First-principles data

[HSE06 hybrid DFT] wurtzite InN in P63mc, Si on the N site (Si_N): displacement of Si from the lattice site in charge state +4 = 2.54 Å, nearest-neighbour distance d_NN of Si (neighbour: N), charge +3 = 1.76 Å, displacement of Si from the lattice site in charge state +3 = 2.60 Å